DFT results

Calculations on orthorhombic PtSi2 (001) [Pnnm, orthorhombic] (film 12.5 angstroms in thickness) with DFT (PBEsol) yield an E_vac − EF of 4.84 eV.
With HISS, we obtain for pyrite-type LiO2 (001) (film 4.8 angstroms in thickness) an E_vac − EF of 6.03 eV.
With r2SCAN+rVV10, we obtain for orthorhombic NbVMo3 (110) [Cmcm, orthorhombic] (film 8.5 angstroms in thickness) an E_vac − EF of 4.29 eV.
Calculations on tetragonal Ba5Ga (110) [P4/mmm, tetragonal] (film 5.8 angstroms in thickness) with rVV10 yield an E_vac − EF of 2.61 eV.
With DFT (r2SCAN), we obtain for tetragonal IrNi4Zn5 (110) [P4/mmm, tetragonal] (film 8.3 angstroms in thickness) an E_vac − EF of 4.77 eV.
With MS-PBEl, we obtain for orthorhombic YB2C (010) [Pbam, orthorhombic] (film 3.4 angstroms in thickness) an E_vac − EF of 2.51 eV.
With HISS, we obtain for trigonal YScAu2Ga2 (11-20) [P-3m1, trigonal] (film 6.6 angstroms in thickness) an E_vac − EF of 4.45 eV.
Calculations on HfGa2-type TiAl2 (001) (film 6.0 angstroms in thickness) with DFT (LDA) yield an E_vac − EF of 4.38 eV.
Calculations on orthorhombic Nb2RhAu2 (001) [Immm, orthorhombic] (film 14.3 angstroms in thickness) with HISS+SOC yield an E_vac − EF of 5.03 eV.
With optB88-vdW, we obtain for rhombohedral Y4PdAg2Ga (10-10) [R-3m, rhombohedral] (film 7.2 angstroms in thickness) an E_vac − EF of 3.36 eV.
With DFT (PBEsol), we obtain for the (001) surface of AuIn8Bi2 [C2/m] (14.5 Å film) an E_vac − EF of 4.04 eV.
With DFT (r2SCAN), we obtain for hexagonal CoMoP2 (11-20) [P63/mmc, hexagonal] (film 8.2 angstroms in thickness) an E_vac − EF of 4.76 eV.
With hybrid DFT (HSE06), we obtain for the (11-20) surface of Y3Sb2S [P-3m1] (12.5 Å film) an E_vac − EF of 3.50 eV.
With hybrid DFT (HSE06), we obtain for tetragonal TiNbAu (100) [P4/nmm, tetragonal] (film 8.3 angstroms in thickness) an E_vac − EF of 3.73 eV.
Calculations on a film with its surfaces parallel to the (10-11) planes of VB2 (thickness of about 8 Å, with substitution of the outermost V by Ta) with hybrid DFT (HSE06) yield an E_vac − EF of 4.27 eV.
Calculations on Sb substituting for Se (site 5 of 6) in a sheet of Pt2SSe3 (8.33% Sb) with DFT (PBEsol) (remark: doubtful) yield an E_vac − EF of 5.73 eV.
Calculations on rhombohedral LaIr2PdAl4 (10-10) [R-3m, rhombohedral] (film 4.9 angstroms in thickness) with r2SCAN+SOC yield an E_vac − EF of 3.77 eV.
Calculations on a film with its surfaces parallel to the (101) planes of SrNi4Sn2 (thickness ≈ 8 Å) with DFT (r2SCAN) yield an E_vac − EF of 3.63 eV.
With AM05, we obtain for rhombohedral AuCrTe2 (11-20) [R-3m, rhombohedral] (film 3.9 angstroms in thickness) an E_vac − EF of 4.94 eV.
With GAM, we obtain for hexagonal ZrCu3 (10-10) [P63/mmc, hexagonal] (film 9.7 angstroms in thickness) an E_vac − EF of 3.58 eV.
With hybrid DFT (HSE06), we obtain for orthorhombic ScZr2In3 (100) [Cmmm, orthorhombic] (film 8.8 angstroms in thickness) an E_vac − EF of 3.89 eV.
Calculations on rhombohedral NiTeS2 (11-20) [R-3m, rhombohedral] (film 3.4 angstroms in thickness) with DFT (PBEsol) yield an E_vac − EF of 5.40 eV.
With DFT (PBEsol), we obtain for the (100) surface of Ca2Cu2Ga [C2/c] (13.7 Å film) an E_vac − EF of 2.64 eV.
Calculations on orthorhombic Ta3Al (001) [Cmcm, orthorhombic] (film 9.3 angstroms in thickness) with DFT (PBEsol) yield an E_vac − EF of 4.90 eV.